monoclinic La3Co4Ga2 (space group C2/m) by r²SCAN -> computed VBM–CBM gap 0.00 eV
Cs2KBiF6 (space group Fm-3m) by r²SCAN -> ΔE_f -2.85 eV per atom
tetragonal La2NiCu3Sn4 (space group P-4m2) by r²SCAN -> La 5d electron count per atom (filled states) 2.2, normalized first moment of the occupied La 5d projected density of states about E_F -2.29 eV, La 4f electron count per atom (filled states) 0.2, normalized first moment of the occupied La 4f projected density of states about E_F -1.62 eV, Ni 3d electron count per atom (filled states) 8.9, normalized first moment of the occupied Ni 3d projected density of states about E_F -1.53 eV
monoclinic Na3AgU2S6 (space group C2/m) by r²SCAN -> plasma energy 0.38 eV, Fermi velocity v_F (rms) 1.12 ×10⁵ m/s, figure of merit ρ_0λ 406 ×10⁻¹⁶ Ω m², minimum plasma frequency 0.13 eV, maximum plasma energy ħω_p 0.46 eV, ρλ product along the best axis 278 ×10⁻¹⁶ Ω m²